We ran GGA-PBEsol on Y2Au2ZnHg2 (P-1) (remark: doubtful: a label or description may not fit the structure that was computed) and found that its density of states within about 0.4 eV of the Fermi level is 0.542 states/eV per atom and its energy relative to the Cm order is -8.268 meV/atom.
When Fe8Co4GaGe3 (P-43m) is calculated with r²SCAN, the density of states within about 0.4 eV of the Fermi level is 0.667 states/eV per atom, the spin polarisation near the Fermi level is -45.13 %, the shear modulus (Hill average) is 77.32 GPa, the Young's modulus (Hill average) is 202.9 GPa, the elastic constant C11 is 221.5 GPa and the elastic constant C12 is 158.9 GPa.
We ran r²SCAN on orthorhombic Sn2NbTaZrHf (Ama2, orthorhombic) and found that its density of states within about 0.4 eV of the Fermi level is 0.523 states/eV per atom and its energy relative to the C2 order is 0.027 meV/atom.
When orthorhombic BeSrSi (Pnma, orthorhombic) is calculated with TASK, the density of states within about 0.4 eV of the Fermi level is 0.163 states/eV per atom.
We ran r²SCAN on orthorhombic Mn4NbTi3 (Fmmm, orthorhombic) and found that its density of states within about 0.4 eV of the Fermi level is 1.029 states/eV per atom.
We ran GGA-PBEsol on trigonal V2SnHf2Te10 (P-3m1, trigonal) and found that its density of states within about 0.4 eV of the Fermi level is 0.566 states/eV per atom, its spin polarisation near the Fermi level is 48.03 % and its largest spin moment on one atom is 1.874 μB.
When tetragonal AlCoIrMn (P4222, tetragonal) is calculated with GAM, the density of states within about 0.4 eV of the Fermi level is 0.871 states/eV per atom, the spin polarisation near the Fermi level is -8.00 % and the largest spin moment on one atom is 3.575 μB.
We ran GGA-PBEsol on Ba3Al2GeSi (Imm2) and found that its density of states within about 0.4 eV of the Fermi level is 0.526 states/eV per atom.
We ran DFT-LDA on trigonal W3TaS7Te (P3m1, trigonal) and found that its density of states within about 0.4 eV of the Fermi level is 0.204 states/eV per atom.
When MoReS2Te2 (Cm) (+3.6% shear strain between [001] and [010]) is calculated with HSE03, the density of states within about 0.4 eV of the Fermi level is 0.181 states/eV per atom.
When orthorhombic Pt3RhCoLa (Imma, orthorhombic) is calculated with r²SCAN+rVV10 (remark: not the ground state), the density of states within about 0.4 eV of the Fermi level is 0.759 states/eV per atom, the spin polarisation near the Fermi level is -18.68 % and the largest spin moment on one atom is 2.172 μB.
When trigonal WNb6TaC4 (P3m1, trigonal) (8 GPa) is calculated with r²SCAN+SOC, the density of states within about 0.4 eV of the Fermi level is 0.373 states/eV per atom.
When orthorhombic Ni2PtMn3 (Pmma, orthorhombic) is calculated with rev-vdW-DF2+SOC, the density of states within about 0.4 eV of the Fermi level is 0.797 states/eV per atom, the largest spin moment on one atom is 3.552 μB and the largest orbital moment on one atom, in size is 0.065 μB.
When monoclinic Ti5ScN6 (C2/m, monoclinic) (2 GPa) is calculated with r²SCAN, the density of states within about 0.4 eV of the Fermi level is 0.377 states/eV per atom.
We ran HISS on trigonal CuNi2Sc3 (P-3m1, trigonal) (-1.6% equibiaxial strain in (0001)) and found that its density of states within about 0.4 eV of the Fermi level is 0.488 states/eV per atom, its energy relative to the unstrained cell is 4.565 meV/atom and its mean in-plane stress, positive in tension is -2.789 GPa.
When hexagonal WZrN2 (P-6, hexagonal) is calculated with GGA-PBEsol, the density of states within about 0.4 eV of the Fermi level is 0.165 states/eV per atom.
When Sc5SiSe4S (C2/m) (-3% biaxial strain in the (001) plane) is calculated with r²SCAN, the density of states within about 0.4 eV of the Fermi level is 0.222 states/eV per atom, the energy relative to the unstrained cell is 23.02 meV/atom and the mean in-plane stress, positive in tension is -5.891 GPa.
We ran r²SCAN+D3(BJ) on PtSn2Nb2S10 (P-3m1) (at 2 GPa) and found that its density of states within about 0.4 eV of the Fermi level is 0.254 states/eV per atom.
We ran DFT-LDA on MnAu2In (Pmmm) and found that its density of states within about 0.4 eV of the Fermi level is 0.602 states/eV per atom, its largest spin moment on one atom is 3.647 μB, its magnetocrystalline anisotropy per volume (positive for an easy axis) is -0.056 MJ/m³ and its orbital moment of the most magnetic element is -0.018 μB.
We ran HSE on orthorhombic RuAu3F7 (Imm2, orthorhombic) and found that its density of states within about 0.4 eV of the Fermi level is 0.166 states/eV per atom, its spin polarisation near the Fermi level is -59.87 % and its largest spin moment on one atom is 1.457 μB.
When tetragonal RuHf3Sr4O12 (P4/mmm, tetragonal) is calculated with r²SCAN, the density of states within about 0.4 eV of the Fermi level is 0.101 states/eV per atom, the spin polarisation near the Fermi level is -80.16 % and the largest spin moment on one atom is 1.590 μB.
We ran r²SCAN+SOC on ZrPtGe (Pnma) and found that its density of states within about 0.4 eV of the Fermi level is 0.251 states/eV per atom.
We ran SOGGA11 on monoclinic N2Te3O (Cc, monoclinic) and found that its density of states within about 0.4 eV of the Fermi level is 0.208 states/eV per atom.
When monoclinic VMo4STe9 (Cm, monoclinic) is calculated with HSE, the density of states within about 0.4 eV of the Fermi level is 0.223 states/eV per atom.
When monoclinic Co2RhIr5Zr8 (Cm, monoclinic) is calculated with GGA-PBEsol, the density of states within about 0.4 eV of the Fermi level is 0.661 states/eV per atom.
When trigonal Sn3Cu7Ni2 (P3m1, trigonal) (5 GPa) is calculated with OFR2, the density of states within about 0.4 eV of the Fermi level is 0.313 states/eV per atom.
We ran MS-PBEl on tetragonal Ru2V2Ti2ScZr (P-4m2, tetragonal) and found that its density of states within about 0.4 eV of the Fermi level is 0.602 states/eV per atom and its largest spin moment on one atom is 2.244 μB.
When orthorhombic Al7Cu4Ir (Cmm2, orthorhombic) (16 GPa) is calculated with SCAN, the density of states within about 0.4 eV of the Fermi level is 0.283 states/eV per atom.
We ran r²SCAN on BiO2 (P42/mnm) (started as rutile) and found that its density of states within about 0.4 eV of the Fermi level is 0.345 states/eV per atom.
When Ti4PtNiAl6 (Imm2) (-0.5% biaxial strain in the (001) plane) is calculated with r²SCAN+rVV10, the density of states within about 0.4 eV of the Fermi level is 0.649 states/eV per atom, the energy relative to the unstrained cell is 0.565 meV/atom and the mean in-plane stress, positive in tension is -1.263 GPa.
When tetragonal In8La2SrBa5 (I4/mmm, tetragonal) ((100) biaxial strain, ε_∥ = +2%, ε_⊥ = 0) is calculated with GGA-PBEsol, the density of states within about 0.4 eV of the Fermi level is 0.747 states/eV per atom, the energy relative to the unstrained cell is 6.747 meV/atom and the mean in-plane stress, positive in tension is 1.500 GPa.
We ran SCAN+rVV10 on orthorhombic ordered Zr0.75Ti0.25Se (Fdd2, orthorhombic) and found that its density of states within about 0.4 eV of the Fermi level is 0.456 states/eV per atom.